Calculated properties

## Zr₃PdCu₂Al₃ in P31m, neutral Zr antisite on the Cu site, 27-atom simulation cell, with respect to the elemental phases
rVV10 results
remark: doubtful: it includes the strain energy of another functional's geometry
formation enthalpy: 2.68 eV

## Zr3C2Sn in P63/mmc, neutral Zr vacancy (3-fold site), 36-atom cell, from the pure elements
LDA results
remark: doubtful: it includes the strain energy of another functional's geometry
formation enthalpy: 5.52 eV

## Ti₄C₃O in Cmmm, neutral C vacancy (site 2 of 2), 32-atom simulation cell, with respect to the elemental phases
HSE06 results
remark: doubtful: it includes the strain energy of another functional's geometry
formation enthalpy: 1.05 eV

## Hf₂PtSe₄Te₂, neutral Te vacancy (next to 3 Hf) in a sheet, 27-atom simulation cell, with respect to the elemental phases
PET-MAD-S 1.6 (machine-learned potential) results
formation enthalpy: 1.83 eV

## Ba₂Ag₂AsSb in P-6m2, neutral As vacancy, 24-atom simulation cell, with respect to the elemental phases
r²SCAN+D4 results
formation enthalpy: 3.43 eV

## InAlP₂ in Pmm2, neutral Al vacancy (site 3 of 3), 24-atom simulation cell, with respect to the elemental phases
PBEsol results
formation enthalpy: 4.82 eV

## La₃Pd₂Ag in R-3c, neutral La vacancy, 24-atom simulation cell, with respect to the elemental phases
r2SCAN results
formation enthalpy: 2.44 eV

## Ba₂MgB₂S₆ in C2/m, neutral B vacancy, 33-atom simulation cell, with respect to the elemental phases
HSE06 results
formation enthalpy: 3.40 eV

## Na₂Te₃Mo₃O₁₆ in C2, neutral Li at an interstitial site, 24-atom simulation cell, with respect to the elemental phases
PBEsol results
formation enthalpy: -1.40 eV

## Ta₂Pd₉Au in P4/mmm, neutral Pd antisite on the Ta site, 24-atom simulation cell, with respect to the elemental phases
r2SCAN results
formation enthalpy: 1.99 eV

## La2Ni4GeSi3 in P-4m2, neutral Ge-on-Si antisite (4-fold site), 30-atom cell, from the pure elements
HSE06 results
remark: doubtful: it includes the strain energy of another functional's geometry
formation enthalpy: 0.14 eV

## VNi₂Al₃ in P4/mmm, neutral Al vacancy (13-fold site), 24-atom simulation cell, with respect to the elemental phases
PBEsol results
formation enthalpy: 3.02 eV

## CePd₂Ge₂ in I4/mmm, neutral Ce vacancy, 25-atom simulation cell, with respect to the elemental phases
SevenNet-l3i5 (machine-learned potential) results
formation enthalpy: 3.07 eV

## YRu₆P₄ in P-6m2, neutral P antisite on the Ru site (11-fold site), 33-atom simulation cell, with respect to the elemental phases
r2SCAN results
formation enthalpy: 1.72 eV

## Ru₂BiO₆ in P-31m, neutral O vacancy, 27-atom simulation cell, with respect to the elemental phases
AM05 results
remark: doubtful: it includes the strain energy of another functional's geometry
formation enthalpy: 3.30 eV

## Zr₃Ti₃Ge₂P in P-62m, neutral B at an interstitial site, 27-atom simulation cell, with respect to the elemental phases
SOGGA11 results
remark: doubtful: it includes the strain energy of another functional's geometry
formation enthalpy: 1.21 eV

## ScPdAuZn in F-43m, neutral Sc antisite on the Pd site, 32-atom simulation cell, with respect to the elemental phases
r²SCAN+SOC results
formation enthalpy: 1.33 eV

## Hf₂NiAl₃ in P6₃/mmc, neutral Al antisite on the Ni site, 36-atom simulation cell, with respect to the elemental phases
r2SCAN results
formation enthalpy: 0.34 eV

## TaRhZn₂ in P4mm, neutral Ta vacancy, 32-atom simulation cell, with respect to the elemental phases
MS1 results
remark: doubtful: it includes the strain energy of another functional's geometry
formation enthalpy: 2.29 eV

## MgMn₂P₂O₈F₂ in P1, neutral P vacancy (site 2 of 2), 30-atom simulation cell, with respect to the elemental phases
PBEsol results
remark: doubtful: the cell isn't fully relaxed
formation enthalpy: 9.19 eV

## MgCdZnSe₃ in P3m1, neutral Zn vacancy, 54-atom simulation cell, with respect to the elemental phases
r2SCAN results
formation enthalpy: 3.77 eV

## FeBiO₄ in I4₁md, neutral Bi vacancy, 36-atom simulation cell, with respect to the elemental phases
HSE06 results
remark: doubtful: it includes the strain energy of another functional's geometry
formation enthalpy: 10.96 eV

## HfSnSi₂O₈ in Cmmm, neutral Hf antisite on the Si site, 24-atom simulation cell, with respect to the elemental phases
MACE-MPA-0 (machine-learned potential) results
formation enthalpy: -2.08 eV

## Cr2MoVO6 in R3, neutral V vacancy, 40-atom cell, from the pure elements
HSE06 results
remark: doubtful: it includes the strain energy of another functional's geometry
formation enthalpy: 4.62 eV